| Crystal | Symmetry | Case | Functional | Remark | Work function [eV] |
|---|---|---|---|---|---|
| IrNi3B2 | - | slab cut parallel to the (100) plane, ~11 Å slab cut parallel to {111} of the cubic parent structure, with Co occupying the outermost Ir sites | EV93 | - | 4.04 |
| TiCu3 | Pmmn | (100) surface, 8.5 Å film | rev-vdW-DF2 | - | 4.75 |
| Hf2ZnN | - | slab cut parallel to the (11-20) plane, ~10 Å thick, indexed on the ordered crystal's axes, outermost Zn replaced by Cd | HSE03 | doubtful: this k-mesh is coarse for a metal | 3.51 |
| RhZn | - | slab cut parallel to the (110) plane, approx. thickness 10 Å, Au instead of the outermost Rh | DFT-r2SCAN | - | 4.93 |
| (111)-oriented La6In2N surface | Fm-3m | 17.5 Å thick | DFT (LDA) | - | 3.26 |
| (010)-oriented Ta5Mo3 surface | C2/m | 6.4 Å thick | r²SCAN+SOC | - | 3.93 |
| TiNi5 | - | (010) film, about 10 Å thick, with Au for the outermost Ni | DFT-PBEsol | - | 5.37 |
| (010)-oriented Ag2Cu3In surface | Cm | 9.1 Å thick | DFT-HSE06 | - | 4.05 |
| RhPd5 | P4/mmm | (101) surface, 10.6 Å film | DFT (LDA) | - | 5.24 |
| (001)-oriented Ta2V2C3 surface | C2/m | 14.9 Å thick | r²SCAN+SOC | - | 3.77 |
| BaRhPdSb2 | P4/nmm | (100) surface, 9.4 Å film | optB86b-vdW | - | 3.95 |
| (100)-oriented Sc4SiSe3 surface | I4/mmm | 8.1 Å thick | DFT-PBEsol | - | 3.40 |
| Nb5SiAs2 | I4/mcm | (101) surface, 11.4 Å film | DFT-HSE06 | - | 3.94 |
| Y2SnN | P63/mmc | (11-20) surface, 8.7 Å film | DFT-HSE06 | - | 2.97 |
| RhCu5 | C2/m | (010) surface, 5.4 Å film | DFT-HSE06 | - | 4.49 |
| Co2NiAl3 | P3m1 | (11-20) surface, 6.7 Å film | DFT-r2SCAN | doubtful | 4.25 |
| Ti2GaN | - | slab cut parallel to the (11-20) plane, slab thickness of about 9 Å, surface indexed in the ordered cell | DFT-PBEsol | - | 3.26 |
| (110)-oriented Heusler MgNi2In surface | Fm-3m | 6.5 Å thick | DFT-PBEsol | - | 4.40 |
| manganese disilicide (MnSi2) | - | slab cut parallel to the (001) plane, approx. thickness 15 Å, Au instead of the outermost Si | DFT (LDA) | - | 5.24 |
| YMnFeGe2 | - | slab cut parallel to the (100) plane, approx. thickness 8 Å, Cu instead of the outermost Mn | DFT-PBEsol | - | 4.11 |
| (100)-oriented Nb4Ru5Ni surface | C2/m | 13.4 Å thick | SG4 | - | 3.61 |
| Mg2PdAl | P63/mmc | (0001) surface, 4.3 Å film | BLYP | doubtful | 2.37 |
| (001)-oriented CaIrGa4 surface | Pmma | 20.7 Å thick | optB88-vdW | - | 3.44 |
| (001)-oriented K2NiF4-type Sr2VO4 surface | - | 18.9 Å thick | r²SCAN+rVV10 | - | 2.01 |